Q: What does r²SCAN+rVV10 give for non-polar orthorhombic (Pbcn) HfO2 (clamped to the polar phase's (111) plane at +3% biaxial strain, in its own lowest orientation)?
A: The V/N_cation is 36.21 Å^3 and the mean in-plane stress (tensile positive) is 1.9 GPa.

Task: estimate the r²SCAN+rVV10 result for polar orthorhombic (Pca21) HfO2 with Ce on 6.25% of the cation sites ((001) film at -1% biaxial strain, one quasi-random Hf30Ce2O64 cell, uniform polarization reversal with oxygen crossing the cation planes, through Pbcm).
Answer: transition-state cell volume normalised by the number of cation sites 32.69 Å^3 and theoretical band gap E_g (at the transition state) 2.3 eV

Q: What does r²SCAN+rVV10 give for Hf0.5Zr0.5O2 (polar orthorhombic, No. 29) doped with La on 12.5% of cation sites and F on 6.25% of anion sites (no applied stress, one quasirandom Hf14Zr14La4O60F4 supercell, single-domain homogeneous reversal by way of the T phase (P4_2/nmc)) (remark: the tetragonal structure is distorted)?
A: The transition-state cell volume normalised by the number of cation sites is 35.40 Å^3 and the theoretical band gap E_g (at the transition state) is 4.6 eV.

Q: What does r²SCAN+rVV10 give for 6.25 cat.% Ce-doped tetragonal ZrO2 (P42/nmc), dopants filling adjacent cation planes in turn normal to the polar-phase c axis (Zr30Ce2O64 supercell, cell shape and volume relaxed to zero stress)?
A: The V/N_cation is 33.99 Å^3.

Q: What does r²SCAN+rVV10 give for wurtzite Al0.67Sc0.33N with 16.7% Ga on the cation sublattice ((0001) film, ε_xx = ε_yy = -1%, single SQS cell (Al24Sc16Ga8N48))?
A: The V/N_cation is 23.18 Å^3, the ratio of the c to the a lattice parameter is 1.578, the ⟨u⟩ is 0.3871 and the mean in-plane stress (tensile positive) is -3.1 GPa.

Task: estimate the r²SCAN+rVV10 result for non-polar orthorhombic (Pbcn) Hf0.75Zr0.25O2 with uncompensated vacancies on 3.12% of the O sites (zero external stress, random alloy modelled by one Hf24Zr8O62 SQS).
Answer: V/N_cation 36.02 Å^3

Q: What does r²SCAN+rVV10 give for polar orthorhombic (Pca21) HfO2 with Al on 12.5% of the cation sites and compensating vacancies on 3.12% of the O sites, with the dopants filling adjacent cation planes in turn, normal to the polar phase's a axis (stress-free, Hf28Al4O62 cell, uniform polarization reversal with oxygen crossing the cation planes, through Pbcm)?
A: The transition-state cell volume normalised by the number of cation sites is 31.83 Å^3 and the theoretical band gap E_g (at the transition state) is 3.8 eV.

Q: What does r²SCAN+rVV10 give for Y,Ge-codoped polar orthorhombic (Pca2_1) Hf0.5Zr0.5O2 with Y on 6.25% and Ge on 3.12% of the cation sites and compensating vacancies on 1.56% of the O sites (zero stress, single Zr15Hf14Y2GeO63 SQS, lowest-energy unconstrained switching path found, 32 f.u. reversed)?
A: The transition-state cell volume normalised by the number of cation sites is 33.89 Å^3 and the theoretical band gap E_g (at the transition state) is 4.2 eV.

Task: estimate the r²SCAN+rVV10 result for wurtzite GaN with 16.7% B on the cation sublattice ((0001) film, ε_xx = ε_yy = +2%, single SQS cell (Ga40B8N48), lowest unconstrained switching pathway found, 48 f.u. switched).
Answer: transition-state cell volume normalised by the number of cation sites 21.44 Å^3, c/a at the transition state 1.612 and theoretical band gap E_g (at the transition state) 2.5 eV

Task: estimate the r²SCAN+rVV10 result for Ge-doped t-ZrO2 (P42/nmc, 6.25% Ge on cation sites) (Zr30Ge2O64 SQS supercell, one configuration, matched to the polar phase's (001) plane at +2% biaxial strain, own lowest-energy orientation) (remark: the tetragonal cell is distorted, and is tetragonal only on average).
Answer: V/N_cation 34.86 Å^3 and mean in-plane stress (tensile positive) 5.0 GPa

Q: What does r²SCAN+rVV10 give for Hf0.5Zr0.5O2 (polar orthorhombic Pca2₁) doped with Mg on 3.12% of the cation sublattice and charge-balanced by vacancies on 1.56% of O sites (zero stress, single Zr16Hf15MgO63 SQS, lowest-energy unconstrained switching path found, 32 f.u. reversed)?
A: The transition-state cell volume normalised by the number of cation sites is 33.42 Å^3 and the theoretical band gap E_g (at the transition state) is 4.5 eV.

Task: estimate the r²SCAN+rVV10 result for monoclinic P21/c HfO2 doped with 12.5% Ce on the cation sites (Hf28Ce4O64 SQS supercell, one configuration, matched to the polar phase's (111) plane at 0% biaxial strain, own lowest-energy orientation) (remark: the monoclinic phase is strongly distorted).
Answer: V/N_cation 35.64 Å^3 and mean in-plane stress (tensile positive) 2.4 GPa